Calculated properties

Compound; Symmetry; Case; Theory; Remark; Result; experiment
Y3IrO7; P21/m, #11; -; r2SCAN meta-GGA; -; bulk modulus B 151 GPa; -
Ti7Sn3O20; Cmmm, #65; conduction-band electrons; r²SCAN with spin–orbit coupling; -; "600 K Seebeck coefficient when doped to 1e+18 carriers per cubic centimeter -623 μV/K; 600 K Seebeck coefficient when doped to 1e+19 carriers per cubic centimeter -426 μV/K; 600 K Seebeck coefficient when doped to 1e+20 carriers per cubic centimeter -234 μV/K; 600 K Seebeck coefficient when doped to 1e+21 carriers per cubic centimeter -87 μV/K"; -
PbO2; Pnma; -; r2SCAN meta-GGA; -; E_form -0.90 eV atom⁻¹; PbO2 (P42/mnm): formation enthalpy -276.65 kJ/mol, or -0.95576 eV/atom (298 K)
In2SnSe; I-42d, #122; mobile holes (h⁺); r²SCAN with spin–orbit coupling; The undoped crystal's own electrons and holes change the coefficient by 10 μV/K or more up to 10¹⁹ per cm³ at 300 K, up to 10²⁰ at 600 K and up to 10²⁰ at 900 K, and the second set's often at heavier doping and lower temperature too. Those values, of which some even have their sign reversed, hang on the gap, and on giving electrons and holes the same relaxation time. r2SCAN can close a real gap; "600 K Seebeck coefficient when doped to 1e+18 carriers per cubic centimeter -56 μV/K; 600 K Seebeck coefficient when doped to 1e+19 carriers per cubic centimeter 16 μV/K; 600 K Seebeck coefficient when doped to 1e+20 carriers per cubic centimeter 205 μV/K; 600 K Seebeck coefficient when doped to 1e+21 carriers per cubic centimeter 118 μV/K"; -